Relaxed structures from a DFT study of S on Se's site in free-standing monolayer GeSe (puckered)

They can include metastable forms and reference structures, such as a clean host or a free molecule. Learned potentials proposed many of the starting structures, and made any amorphous part.

A slab (Ge50SSe49, charge -2), relaxed in HSE06:
100
Lattice="18.9911 0 0 0 23.0254 0 0 0 19" pbc="T T F"
Se 1.73 21.793 7.578
Ge 3.788 0.095 7.74
Ge 15.285 4.434 7.695
Ge 0.018 4.547 7.737
Ge 11.485 4.5 7.719
Ge 3.776 9.168 7.71
Ge 15.204 9.223 7.673
Ge 18.971 9.179 7.69
Ge 7.641 9.264 7.732
Ge 11.44 9.261 7.686
Se 9.429 12.002 7.733
Se 13.309 12.231 7.748
Ge 7.521 13.661 7.686
Ge 15.207 13.95 7.731
Se 13.095 16.389 7.742
Ge 11.279 18.152 7.744
Ge 15.204 22.601 7.731
Ge 3.834 4.647 7.758
Ge 7.667 4.623 7.766
Se 1.862 7.431 7.801
Se 5.717 7.487 7.769
Se 9.563 7.523 7.8
Se 13.324 7.496 7.802
Se 17.073 7.467 7.804
Se 5.616 11.918 7.807
Se 1.862 12.054 7.829
Se 17.1 12.156 7.811
Ge 3.788 13.729 7.761
Ge 0.014 13.861 7.768
Ge 11.391 13.99 7.796
Ge 3.715 18.495 7.841
Ge 15.273 18.585 7.841
Se 16.898 20.709 7.762
Ge 7.573 22.938 7.812
Ge 11.402 22.876 7.84
Se 13.365 2.74 7.858
Se 17.19 2.736 7.876
Se 9.544 2.842 7.894
Se 1.955 2.908 7.916
Se 5.759 2.935 7.913
Se 9.307 16.53 7.908
Se 17.201 16.823 7.874
Ge 7.519 18.379 7.864
Se 1.951 16.648 7.964
Se 5.592 16.732 7.962
Ge 0.143 18.502 8.037
Se 13.186 21.073 8.02
Se 9.464 21.215 7.969
Se 5.673 21.261 7.986
Ge 0.729 21.757 9.726
Se 15.222 5.131 10.125
Se 11.464 5.166 10.143
Se 18.947 9.761 10.138
Se 11.442 9.879 10.118
Se 15.18 9.85 10.103
Se 15.342 0.369 10.155
Se 3.807 0.646 10.215
Se 7.628 0.583 10.245
Se 18.973 5.171 10.182
Se 3.843 5.275 10.198
Se 7.669 5.273 10.192
Ge 13.355 6.881 10.241
Ge 5.75 7.018 10.227
Ge 9.592 6.954 10.248
Se 3.739 9.683 10.172
Se 7.604 9.716 10.188
Ge 17.083 11.546 10.24
Ge 9.503 11.583 10.179
Ge 13.306 11.638 10.187
Se 3.783 14.241 10.221
Se 7.467 14.196 10.154
Se 15.207 14.448 10.179
Se 18.989 14.385 10.223
Ge 13.311 16.234 10.201
Se 11.244 18.731 10.225
Ge 17.417 20.816 10.196
Se 11.443 0.525 10.262
Ge 13.455 2.13 10.298
Ge 17.178 2.199 10.333
Ge 9.558 2.278 10.346
Ge 1.884 6.926 10.264
Ge 17.077 6.883 10.257
Ge 5.675 11.401 10.266
Ge 1.869 11.451 10.27
Se 11.281 14.218 10.264
Ge 17.095 16.182 10.311
Se 15.003 18.583 10.303
Se 7.531 18.944 10.319
Se 3.791 19.011 10.313
Ge 5.734 2.323 10.36
Ge 2.033 2.485 10.414
Ge 9.392 15.897 10.352
Ge 1.932 16.044 10.387
Ge 5.65 15.972 10.377
Ge 9.485 20.571 10.406
Ge 5.671 20.733 10.428
S 0.24 0.917 10.534
Ge 13.221 20.346 10.46
Se 0.026 18.739 10.559
Ge 1.898 20.265 11.422

A slab (Ge50SSe49, charge -2), relaxed in HSE06:
100
Lattice="18.9911 0 0 0 23.0254 0 0 0 19" pbc="T T F"
Ge 18.987 22.518 7.603
Se 1.784 3.423 7.853
Se 17.206 3.421 7.857
Ge 18.989 5.194 8.152
Ge 3.949 4.666 8.345
Ge 15.041 4.665 8.345
Ge 7.53 4.425 8.516
Ge 11.461 4.426 8.516
Ge 7.62 22.738 8.51
Ge 11.369 22.742 8.513
Se 9.495 2.765 8.601
Se 1.964 7.707 8.608
Se 17.026 7.708 8.608
Ge 0 9.395 8.631
Se 1.895 21.055 8.571
Se 17.09 21.052 8.572
Se 5.612 2.706 8.65
Se 13.377 2.707 8.651
Ge 7.637 9.27 8.744
Ge 11.351 9.271 8.743
Ge 3.89 9.388 8.708
Ge 15.099 9.389 8.708
Ge -0.001 18.328 8.686
Se 5.726 21.062 8.665
Se 13.264 21.065 8.666
Ge 15.278 22.943 8.712
Ge 3.703 22.95 8.713
Se 9.494 7.497 8.781
Se 5.728 7.588 8.754
Se 13.261 7.589 8.754
Ge 0 13.843 8.795
Ge 3.824 13.854 8.834
Ge 15.166 13.853 8.834
Se 1.923 16.62 8.85
Se 17.067 16.618 8.85
Ge 11.405 18.348 8.816
Ge 3.803 18.399 8.752
Ge 7.584 18.354 8.818
Ge 15.186 18.395 8.752
Se 9.497 21.011 8.754
Se 1.906 12.116 8.868
Se 5.735 12.142 8.923
Se 13.255 12.142 8.921
Se 17.085 12.115 8.867
Ge 7.609 13.932 8.912
Ge 11.379 13.931 8.912
Se 5.651 16.63 8.939
Se 9.495 16.567 8.86
Se 13.338 16.625 8.939
Se 9.494 12.195 8.98
Ge 1.382 1.327 9.205
Ge 17.607 1.325 9.215
Se -0.001 5.268 10.683
Se 3.721 5.121 10.803
Se 15.267 5.123 10.803
Se 7.631 0.439 10.93
Se 11.36 0.441 10.933
S 0.006 1.802 10.914
Ge 9.495 2.17 11.045
Se 7.56 5.051 10.955
Se 11.429 5.052 10.955
Ge 1.885 6.924 11.006
Ge 17.104 6.925 11.006
Ge 5.626 2.022 11.124
Ge 13.366 2.024 11.125
Ge 5.642 6.769 11.14
Ge 13.347 6.77 11.14
Se 0 9.753 11.123
Se -0.001 18.908 11.107
Ge 1.792 20.769 11.074
Ge 17.194 20.767 11.075
Ge 5.637 20.868 11.146
Ge 13.351 20.863 11.148
Se 3.892 0.197 11.158
Se 15.099 0.198 11.158
Ge 9.494 6.738 11.171
Se 3.819 9.798 11.189
Se 7.612 9.77 11.211
Se 11.377 9.771 11.211
Se 15.171 9.799 11.189
Se 0 14.388 11.249
Se 7.588 18.849 11.245
Se 11.406 18.849 11.242
Se 3.72 19.106 11.18
Se 15.267 19.102 11.18
Ge 1.895 11.495 11.303
Ge 13.263 11.523 11.35
Ge 17.095 11.496 11.303
Se 3.773 14.359 11.289
Se 15.217 14.356 11.289
Ge 1.899 16.123 11.311
Ge 17.091 16.122 11.311
Ge 9.494 16.256 11.338
Ge 9.496 20.526 11.259
Ge 5.726 11.521 11.351
Ge 9.494 11.505 11.397
Se 7.579 14.445 11.362
Se 11.409 14.442 11.362
Ge 5.668 16.138 11.396
Ge 13.321 16.133 11.396

A slab (Ge50SSe49), relaxed in rev-vdW-DF2:
100
Lattice="19.7983 0 0 0 21.4263 0 0 0 19" pbc="T T F"
Ge 0 0.05 8.209
Se 1.979 2.578 8.179
Se 5.937 2.566 8.209
Se 9.899 2.566 8.219
Se 13.862 2.565 8.212
Se 17.82 2.578 8.179
Ge 0.001 4.335 8.243
Se 1.982 6.864 8.209
Se 5.941 6.856 8.227
Se 9.899 6.85 8.233
Se 13.857 6.855 8.23
Se 17.816 6.864 8.211
Se 1.983 11.143 8.231
Se 5.946 11.141 8.24
Se 9.899 11.141 8.249
Se 13.853 11.141 8.242
Se 17.815 11.143 8.233
Se 1.982 15.419 8.232
Se 5.937 15.429 8.245
Se 9.899 15.43 8.247
Se 13.861 15.428 8.248
Se 17.815 15.419 8.233
Se 1.972 19.709 8.225
Se 5.937 19.707 8.219
Se 9.9 19.709 8.23
Se 13.861 19.707 8.223
Se 17.826 19.708 8.224
Ge 3.952 0.033 8.262
Ge 7.918 0.039 8.278
Ge 11.881 0.04 8.281
Ge 15.846 0.033 8.264
Ge 3.96 4.326 8.259
Ge 7.918 4.322 8.278
Ge 11.881 4.322 8.28
Ge 15.839 4.327 8.263
Ge 0 8.62 8.277
Ge 3.964 8.616 8.282
Ge 7.921 8.608 8.292
Ge 11.878 8.608 8.293
Ge 15.835 8.615 8.284
Ge 0 12.898 8.291
Ge 3.964 12.898 8.295
Ge 7.922 12.898 8.302
Ge 11.877 12.898 8.303
Ge 15.834 12.899 8.298
Ge 0 17.175 8.286
Ge 3.957 17.181 8.286
Ge 7.919 17.187 8.298
Ge 11.88 17.186 8.3
Ge 15.841 17.18 8.289
S 0 0.481 10.577
Ge 1.894 2.131 10.687
Ge 17.902 2.132 10.687
Ge 5.917 2.181 10.726
Ge 9.898 2.181 10.737
Ge 13.88 2.182 10.729
Ge 1.979 6.459 10.724
Ge 5.928 6.452 10.743
Ge 9.898 6.454 10.749
Ge 13.87 6.452 10.746
Ge 17.821 6.46 10.725
Ge 1.98 10.75 10.748
Ge 17.819 10.75 10.749
Ge 1.974 19.334 10.747
Ge 5.931 19.341 10.74
Ge 9.899 19.336 10.749
Ge 13.867 19.34 10.743
Ge 17.825 19.334 10.746
Se 3.932 0.423 10.776
Se 7.91 0.43 10.795
Se 11.887 0.43 10.797
Se 15.866 0.424 10.778
Se 0.001 4.705 10.767
Se 3.947 4.695 10.778
Se 7.913 4.698 10.797
Se 11.885 4.699 10.799
Se 15.852 4.696 10.782
Se 0 8.994 10.797
Se 3.959 8.991 10.802
Se 7.919 8.987 10.811
Se 11.879 8.988 10.812
Se 15.84 8.991 10.804
Ge 5.939 10.746 10.756
Ge 9.899 10.742 10.765
Ge 13.859 10.746 10.758
Se 0 13.281 10.809
Se 3.961 13.282 10.813
Se 7.919 13.288 10.819
Se 11.879 13.288 10.821
Se 15.838 13.282 10.816
Ge 1.978 15.04 10.751
Ge 5.94 15.039 10.763
Ge 9.899 15.047 10.764
Ge 13.858 15.039 10.765
Ge 17.821 15.04 10.752
Se 0 17.562 10.8
Se 3.942 17.586 10.803
Se 7.913 17.582 10.813
Se 11.885 17.582 10.815
Se 15.857 17.586 10.805

A slab (Ge98SSe97), relaxed in r2SCAN+rVV10:
196
Lattice="26.3554 0 0 0 32.4311 0 0 0 19" pbc="T T F"
Ge 0 32.395 8.124
Ge 0 4.61 8.153
Ge 3.763 4.598 8.181
Ge 7.525 4.59 8.2
Ge 11.293 4.591 8.209
Ge 15.062 4.591 8.209
Ge 18.83 4.589 8.199
Ge 22.593 4.598 8.18
Ge 0 9.245 8.218
Ge 3.773 9.239 8.226
Ge 7.53 9.226 8.241
Ge 11.294 9.224 8.246
Ge 15.061 9.224 8.245
Ge 18.825 9.226 8.238
Ge 22.583 9.239 8.224
Ge 0 23.115 8.249
Ge 0 27.737 8.201
Ge 3.76 27.749 8.212
Ge 22.596 27.749 8.211
Ge 7.527 27.756 8.224
Ge 11.293 27.757 8.228
Ge 15.062 27.757 8.227
Ge 18.828 27.756 8.223
Ge 3.756 32.378 8.165
Ge 7.523 32.389 8.192
Ge 11.293 32.389 8.201
Ge 15.062 32.389 8.201
Ge 18.832 32.389 8.191
Ge 22.6 32.378 8.164
Se 1.876 2.874 8.276
Se 5.638 2.86 8.315
Se 9.409 2.861 8.331
Se 13.178 2.862 8.336
Se 16.946 2.861 8.33
Se 20.717 2.86 8.314
Se 24.479 2.874 8.276
Se 1.885 7.515 8.335
Se 24.47 7.515 8.334
Ge 0 13.868 8.257
Ge 3.77 13.867 8.263
Ge 7.537 13.864 8.272
Ge 11.297 13.857 8.277
Ge 15.058 13.857 8.275
Ge 18.819 13.864 8.269
Ge 22.586 13.867 8.261
Ge 0 18.491 8.268
Ge 3.769 18.491 8.273
Ge 7.536 18.491 8.279
Ge 11.297 18.492 8.283
Ge 15.058 18.492 8.282
Ge 18.82 18.491 8.277
Ge 22.587 18.491 8.271
Ge 3.769 23.115 8.251
Ge 7.531 23.121 8.259
Ge 11.295 23.126 8.264
Ge 15.059 23.126 8.263
Ge 18.824 23.121 8.257
Ge 22.587 23.115 8.25
Se 1.871 30.657 8.317
Se 5.643 30.656 8.324
Se 9.408 30.662 8.341
Se 13.178 30.661 8.343
Se 16.947 30.662 8.34
Se 20.712 30.656 8.323
Se 24.485 30.657 8.316
Se 5.646 7.499 8.359
Se 9.411 7.493 8.366
Se 13.177 7.493 8.368
Se 16.944 7.493 8.364
Se 20.709 7.499 8.357
Se 1.885 12.139 8.384
Se 5.653 12.137 8.394
Se 9.415 12.129 8.404
Se 13.177 12.125 8.407
Se 16.94 12.129 8.402
Se 20.703 12.137 8.391
Se 24.471 12.139 8.383
Se 1.885 16.763 8.406
Se 5.652 16.763 8.413
Se 9.417 16.762 8.421
Se 13.178 16.762 8.423
Se 16.938 16.762 8.419
Se 20.703 16.763 8.411
Se 24.471 16.763 8.405
Se 1.885 21.388 8.396
Se 5.652 21.388 8.403
Se 9.415 21.395 8.411
Se 13.178 21.398 8.412
Se 16.94 21.396 8.409
Se 20.703 21.388 8.401
Se 24.471 21.388 8.396
Se 1.886 26.012 8.36
Se 5.645 26.027 8.373
Se 9.411 26.028 8.377
Se 13.178 26.03 8.379
Se 16.944 26.028 8.376
Se 20.711 26.027 8.372
Se 24.47 26.012 8.359
S 0 0.591 10.432
Se 3.725 0.541 10.615
Se 22.631 0.541 10.614
Se 7.508 0.552 10.646
Se 18.848 0.552 10.645
Se 0 5.177 10.616
Se 3.748 5.158 10.641
Se 22.607 5.158 10.64
Se 0 28.343 10.649
Se 11.289 0.549 10.655
Se 15.066 0.549 10.655
Ge 1.787 2.216 10.715
Ge 24.569 2.216 10.715
Se 7.519 5.158 10.66
Se 11.292 5.162 10.669
Se 15.064 5.162 10.668
Se 18.836 5.158 10.659
Se 0 9.804 10.68
Se 3.763 9.804 10.686
Se 7.527 9.796 10.7
Se 11.294 9.791 10.706
Se 15.062 9.791 10.705
Se 18.829 9.796 10.697
Se 22.592 9.804 10.685
Se 0 14.441 10.716
Se 3.765 14.441 10.721
Se 7.532 14.44 10.73
Se 11.296 14.437 10.734
Se 15.06 14.437 10.733
Se 18.824 14.44 10.727
Se 22.59 14.441 10.719
Se 0 19.08 10.722
Se 3.766 19.081 10.727
Se 7.532 19.082 10.734
Se 11.296 19.086 10.737
Se 15.06 19.086 10.736
Se 18.823 19.082 10.731
Se 22.589 19.081 10.725
Se 0 23.718 10.699
Se 3.765 23.718 10.702
Se 7.527 23.727 10.709
Se 11.294 23.73 10.715
Se 15.062 23.73 10.714
Se 18.828 23.727 10.708
Se 22.591 23.718 10.701
Se 3.749 28.369 10.661
Se 7.52 28.364 10.673
Se 11.291 28.363 10.678
Se 15.064 28.363 10.677
Se 18.836 28.364 10.672
Se 22.606 28.369 10.66
Ge 5.612 2.276 10.769
Ge 9.399 2.275 10.786
Ge 13.178 2.275 10.791
Ge 16.956 2.275 10.785
Ge 20.744 2.276 10.768
Ge 1.878 6.9 10.783
Ge 5.633 6.883 10.808
Ge 9.404 6.887 10.816
Ge 13.178 6.889 10.818
Ge 16.952 6.887 10.814
Ge 20.722 6.883 10.806
Ge 24.478 6.9 10.782
Ge 1.882 11.533 10.834
Ge 5.646 11.529 10.844
Ge 20.709 11.53 10.841
Ge 24.473 11.533 10.833
Ge 1.882 25.449 10.821
Ge 24.473 25.449 10.82
Ge 5.643 25.453 10.832
Ge 9.409 25.459 10.836
Ge 13.178 25.461 10.838
Ge 16.946 25.459 10.835
Ge 20.713 25.453 10.831
Ge 1.865 30.092 10.78
Ge 5.636 30.096 10.785
Ge 9.405 30.092 10.8
Ge 13.178 30.091 10.802
Ge 16.95 30.092 10.799
Ge 20.72 30.096 10.784
Ge 24.491 30.092 10.779
Ge 9.411 11.522 10.854
Ge 13.178 11.519 10.857
Ge 16.945 11.522 10.852
Ge 1.882 16.17 10.86
Ge 5.648 16.17 10.867
Ge 9.415 16.168 10.874
Ge 13.178 16.166 10.876
Ge 16.941 16.168 10.872
Ge 20.707 16.17 10.865
Ge 24.473 16.17 10.859
Ge 1.882 20.811 10.854
Ge 5.648 20.811 10.861
Ge 9.413 20.814 10.867
Ge 13.178 20.817 10.869
Ge 16.943 20.815 10.866
Ge 20.707 20.811 10.859
Ge 24.473 20.811 10.853

A slab (Ge50SSe49, charge -1, net moment 1 μB), relaxed in rev-vdW-DF2:
100
Lattice="19.7983 0 0 0 21.4263 0 0 0 19" pbc="T T F"
Se 2.288 19.77 7.46
Ge 4.093 0.032 8.023
Se 17.845 2.532 8.198
Se 1.998 2.608 8.17
Se 5.971 2.617 8.224
Ge 0.014 4.309 8.24
Ge 3.944 4.353 8.239
Se 1.982 6.895 8.226
Se 5.966 6.903 8.249
Ge 3.801 17.331 8.18
Se 6.049 19.653 8.178
Ge 7.97 0.032 8.306
Se 13.894 2.521 8.285
Se 9.92 2.566 8.273
Ge 11.924 4.295 8.343
Ge 15.897 4.275 8.284
Ge 7.932 4.351 8.328
Se 9.922 6.865 8.299
Se 13.863 6.87 8.31
Se 17.811 6.888 8.259
Ge 3.972 8.642 8.331
Ge 19.791 8.641 8.346
Se 1.968 11.176 8.317
Se 5.934 11.175 8.302
Se 9.904 11.192 8.343
Se 5.92 15.45 8.325
Se 9.926 19.702 8.33
Ge 11.898 0.033 8.398
Ge 7.951 8.643 8.356
Ge 11.891 8.629 8.383
Ge 15.833 8.631 8.378
Se 13.859 11.176 8.356
Se 17.81 11.169 8.357
Ge 3.961 12.942 8.396
Ge 19.788 12.921 8.431
Ge 7.905 12.953 8.408
Se 9.909 15.387 8.386
Se 13.857 15.42 8.43
Se 1.911 15.481 8.391
Ge 7.892 17.147 8.39
Se 13.836 19.664 8.396
Ge 15.901 21.337 8.399
Ge 15.821 12.928 8.47
Ge 11.88 12.957 8.462
Se 17.82 15.493 8.484
Ge 11.888 17.145 8.463
Se 17.785 19.541 8.509
Ge 15.882 17.29 8.551
Ge 19.764 17.197 8.832
Ge 0.762 19.909 9.354
Se 3.862 0.312 10.567
S 0.116 0.563 10.566
Ge 1.944 2.133 10.674
Ge 5.82 2.12 10.716
Ge 18 2.098 10.684
Ge 1.99 6.46 10.736
Se 3.844 17.686 10.701
Ge 5.906 19.406 10.7
Se 7.873 0.44 10.82
Ge 9.876 2.204 10.785
Ge 13.92 2.182 10.802
Se 0.019 4.698 10.771
Se 3.969 4.732 10.764
Se 7.914 4.71 10.842
Se 15.882 4.678 10.806
Ge 13.893 6.428 10.812
Ge 17.843 6.441 10.766
Ge 5.935 6.481 10.759
Ge 9.902 6.455 10.81
Ge 1.99 10.746 10.825
Ge 5.938 10.755 10.814
Ge 9.903 10.758 10.84
Ge 5.924 15.061 10.831
Ge 9.859 19.341 10.849
Se 15.907 0.415 10.889
Se 11.88 0.468 10.905
Se 11.893 4.685 10.858
Se 0.012 8.986 10.871
Se 3.957 8.989 10.855
Se 7.92 8.992 10.873
Se 11.882 8.989 10.9
Se 15.85 8.983 10.902
Ge 13.86 10.744 10.865
Ge 17.82 10.731 10.862
Se 3.977 13.264 10.912
Se 7.882 13.287 10.936
Ge 1.989 15.049 10.911
Ge 9.873 15.028 10.897
Ge 13.833 15.016 10.925
Se 7.875 17.604 10.902
Ge 13.799 19.351 10.918
Se 15.808 13.237 10.992
Se 0.012 13.284 10.959
Se 11.85 13.257 10.996
Ge 17.804 14.994 10.99
Se 11.84 17.579 10.981
Ge 17.731 19.269 11.041
Se 15.775 17.561 11.088
Se 19.718 17.356 11.403
Ge 1.928 19.136 11.54

A slab (Ge98SSe97, charge -1, net moment 1 μB), relaxed in r2SCAN+rVV10:
196
Lattice="26.3554 0 0 0 32.4311 0 0 0 19" pbc="T T F"
Se 1.751 31.245 7.573
Ge 3.807 0.1 7.889
Ge 22.671 4.453 7.923
Ge 0.024 4.56 7.933
Ge 0.004 9.234 7.916
Ge 3.781 9.248 7.93
Ge 15.107 9.178 7.949
Ge 18.857 9.181 7.931
Ge 22.602 9.211 7.919
Ge 7.574 9.251 7.948
Ge 0 13.886 7.934
Ge 3.771 13.873 7.938
Ge 7.545 13.867 7.946
Ge 15.08 13.87 7.945
Ge 18.83 13.882 7.937
Ge 22.588 13.89 7.932
Ge 15.111 4.529 7.999
Ge 18.913 4.472 7.972
Ge 3.798 4.627 7.951
Ge 7.556 4.616 8.014
Ge 11.319 4.563 8.006
Ge 11.341 9.213 7.958
Ge 11.323 13.867 7.951
Ge -0.002 18.535 7.986
Ge 3.761 18.52 7.987
Ge 7.528 18.496 7.983
Ge 11.279 18.499 7.982
Ge 15.043 18.53 7.991
Ge 18.813 18.545 7.982
Ge 22.585 18.546 7.984
Ge 7.5 23.147 8.028
Ge 22.57 23.169 8.045
Ge 3.644 27.819 8.043
Ge 22.697 32.089 7.994
Ge 7.498 32.325 8.015
Se 20.787 2.731 8.127
Se 24.568 2.759 8.099
Se 1.933 2.898 8.106
Se 16.986 7.443 8.098
Se 1.896 7.519 8.06
Se 5.683 7.537 8.071
Se 9.448 7.507 8.107
Se 13.215 7.468 8.108
Se 20.74 7.463 8.072
Se 24.487 7.499 8.06
Se 5.656 12.139 8.066
Se 9.436 12.141 8.072
Se 13.207 12.133 8.079
Se 16.96 12.141 8.076
Se 1.882 12.151 8.059
Se 20.712 12.155 8.064
Se 24.47 12.16 8.056
Se 1.877 16.791 8.097
Se 5.638 16.775 8.095
Se 9.407 16.753 8.094
Se 13.169 16.78 8.096
Se 16.933 16.805 8.094
Se 20.7 16.812 8.089
Se 24.468 16.806 8.09
Se 16.901 21.41 8.146
Se 20.683 21.43 8.133
Ge 11.254 23.149 8.057
Ge 15.014 23.135 8.062
Ge 3.767 23.159 8.07
Ge 18.794 23.172 8.075
Ge 26.341 23.185 8.086
Ge 15.032 27.727 8.114
Ge 18.796 27.683 8.117
Ge 7.475 27.838 8.116
Ge 11.267 27.77 8.105
Se 24.432 30.271 8.09
Ge 18.862 32.298 8.094
Ge 11.291 32.369 8.073
Ge 15.077 32.356 8.091
Se 13.202 2.83 8.164
Se 16.99 2.789 8.153
Se 5.681 2.909 8.157
Se 9.422 2.861 8.161
Se 1.871 21.441 8.162
Se 5.643 21.396 8.152
Se 9.377 21.416 8.161
Se 13.125 21.404 8.158
Se 24.467 21.434 8.163
Se 13.134 26.019 8.237
Se 16.882 25.976 8.246
Se 20.657 25.968 8.214
Se 5.579 26.13 8.228
Se 9.365 26.073 8.22
Se 24.474 26.093 8.233
Ge 22.587 27.855 8.199
Se 5.618 30.623 8.173
Se 9.414 30.637 8.218
Se 13.175 30.647 8.239
Se 1.885 25.97 8.256
Ge 0.041 27.774 8.305
Se 20.678 30.531 8.275
Se 16.935 30.616 8.251
Ge 0.581 31.168 9.625
Se 22.75 0.413 10.435
Se 3.718 0.558 10.384
Se 18.896 5.121 10.413
Se 22.648 5.139 10.367
Se 0.025 5.197 10.387
Se 15.107 5.156 10.444
Se 3.796 5.265 10.405
Se -0.001 9.835 10.37
Se 3.769 9.835 10.386
Se 7.555 9.844 10.402
Se 11.332 9.829 10.405
Se 15.101 9.803 10.393
Se 18.855 9.808 10.377
Se 22.6 9.827 10.37
Se 3.76 14.444 10.395
Se 7.53 14.436 10.403
Se 11.309 14.438 10.406
Se 15.073 14.459 10.398
Se 18.828 14.47 10.389
Se 22.587 14.47 10.387
Se 26.349 14.459 10.39
Se 7.52 19.041 10.442
Se 3.756 19.077 10.446
Se 11.263 19.054 10.443
Se 18.81 19.094 10.44
Se 22.578 19.09 10.442
Se 26.35 19.085 10.445
Se 7.51 0.546 10.462
Se 18.883 0.516 10.53
Se 11.293 0.565 10.517
Se 15.085 0.556 10.534
Se 7.552 5.243 10.458
Se 11.321 5.192 10.452
Ge 1.887 6.949 10.522
Ge 20.773 6.855 10.523
Ge 24.49 6.897 10.515
Ge 5.671 6.985 10.535
Ge 13.223 11.542 10.531
Ge 16.977 11.534 10.526
Ge 20.722 11.549 10.514
Ge 1.88 11.56 10.512
Ge 5.657 11.562 10.522
Ge 9.446 11.563 10.528
Ge 24.473 11.56 10.508
Ge 1.879 16.181 10.542
Ge 5.646 16.169 10.543
Ge 9.417 16.163 10.544
Ge 13.184 16.179 10.544
Ge 16.946 16.197 10.54
Ge 20.706 16.203 10.535
Ge 24.469 16.196 10.536
Se 15.03 19.07 10.45
Se 18.773 23.643 10.544
Se 3.787 23.66 10.532
Se 7.488 23.737 10.48
Se 11.239 23.698 10.518
Se 14.996 23.651 10.531
Se 22.558 23.681 10.499
Se 3.682 28.421 10.499
S 0.176 0.848 10.615
Ge 20.86 2.156 10.584
Ge 24.563 2.229 10.562
Ge 5.618 2.262 10.603
Ge 9.388 2.278 10.614
Ge 13.194 2.284 10.629
Ge 17.007 2.261 10.623
Ge 1.973 2.405 10.594
Ge 9.448 6.944 10.57
Ge 13.224 6.896 10.567
Ge 17.016 6.858 10.553
Ge 1.876 20.816 10.601
Ge 5.647 20.793 10.595
Ge 9.385 20.781 10.604
Ge 13.142 20.791 10.601
Ge 16.915 20.816 10.588
Ge 20.693 20.829 10.579
Ge 24.463 20.82 10.601
Se 26.336 23.715 10.551
Ge 20.668 25.419 10.647
Se 11.265 28.346 10.562
Se 15.023 28.318 10.569
Se 18.768 28.262 10.583
Se 7.474 28.392 10.572
Ge 24.556 30.018 10.562
Ge 5.569 30.151 10.629
Ge 1.896 25.413 10.698
Ge 13.135 25.403 10.681
Ge 16.896 25.369 10.692
Ge 24.422 25.437 10.676
Ge 5.604 25.455 10.671
Ge 9.37 25.455 10.655
Se 22.529 28.23 10.668
Ge 16.93 30.021 10.705
Ge 20.682 29.966 10.742
Ge 9.383 30.09 10.681
Ge 13.158 30.062 10.694
Se 26.295 28.058 10.82
Ge 1.748 29.742 11.427

A slab (Ge50SSe49, charge -2), relaxed in rev-vdW-DF2:
100
Lattice="19.7983 0 0 0 21.4263 0 0 0 19" pbc="T T F"
Se 9.9 15.34 7.418
Se 5.927 11.132 7.541
Se 9.899 11.141 7.544
Se 13.872 11.132 7.541
Se 5.886 15.427 7.532
Se 13.911 15.427 7.533
Se 1.962 11.138 7.569
Se 17.836 11.138 7.568
Ge 0 12.896 7.63
Ge 3.96 12.886 7.618
Ge 7.933 12.913 7.606
Ge 11.865 12.914 7.606
Ge 15.838 12.885 7.617
Se 1.976 15.467 7.57
Se 17.823 15.468 7.571
Ge 7.907 17.13 7.615
Ge 11.891 17.129 7.615
Se 2.026 19.726 7.631
Se 6.007 19.674 7.585
Se 9.899 19.651 7.574
Se 13.792 19.675 7.584
Se 17.774 19.724 7.627
Ge 7.962 0.006 7.703
Ge 11.836 0.008 7.703
Ge 0.003 0.138 7.658
Se 9.898 2.609 7.707
Se 5.906 6.814 7.707
Se 9.898 6.81 7.665
Se 13.891 6.814 7.706
Se 1.992 6.851 7.689
Se 17.807 6.851 7.687
Ge 0 8.576 7.703
Ge 3.955 8.596 7.702
Ge 7.893 8.558 7.684
Ge 11.904 8.558 7.684
Ge 15.843 8.596 7.7
Ge -0.001 17.242 7.658
Ge 3.939 17.233 7.7
Ge 15.86 17.235 7.7
Se 5.919 2.535 7.792
Se 13.877 2.534 7.791
Ge 7.879 4.322 7.81
Ge 11.918 4.322 7.809
Ge 4.059 0.036 7.871
Ge 15.739 0.036 7.868
Ge 0.001 4.24 7.887
Ge 3.856 4.214 7.894
Ge 15.94 4.216 7.891
Se 1.899 2.499 8.059
Se 17.898 2.503 8.051
Ge 5.942 15.039 10.045
Ge 13.857 15.039 10.045
Ge 9.899 15.121 9.961
Ge 1.415 0.789 10.06
Ge 18.378 0.789 10.053
Ge 1.987 10.791 10.095
Ge 5.954 10.813 10.064
Ge 9.899 10.795 10.068
Ge 13.844 10.813 10.064
Ge 17.81 10.791 10.094
Se 0 13.309 10.147
Se 3.944 13.285 10.133
Se 7.904 13.3 10.11
Se 11.893 13.3 10.109
Se 15.855 13.284 10.132
Ge 1.976 15.061 10.076
Ge 17.822 15.06 10.077
Se 7.969 17.394 10.12
Se 11.83 17.394 10.12
Ge 9.9 19.136 10.088
Ge 1.964 19.354 10.115
Ge 5.929 19.357 10.13
Ge 13.87 19.36 10.129
Ge 17.835 19.354 10.112
Se 8.017 0.349 10.229
Se 11.781 0.348 10.229
Ge 9.898 2.157 10.213
Ge 1.955 6.54 10.234
Ge 5.88 6.463 10.244
Ge 9.899 6.486 10.193
Ge 13.919 6.463 10.242
Ge 17.842 6.54 10.233
Se 0 9.044 10.211
Se 7.927 9.044 10.173
Se 11.871 9.044 10.172
Se 3.975 9.07 10.202
Se 15.823 9.069 10.201
Se 0.001 17.556 10.176
Se 3.95 17.597 10.233
Se 15.848 17.599 10.233
Ge 6.023 2.05 10.306
Ge 13.773 2.05 10.306
Se 7.914 4.741 10.308
Se 11.884 4.742 10.308
Se 15.863 4.734 10.349
Se -0.001 4.883 10.348
Se 4.295 0.145 10.401
Se 15.503 0.147 10.398
Se 3.935 4.735 10.352
S 19.792 1.722 11.582
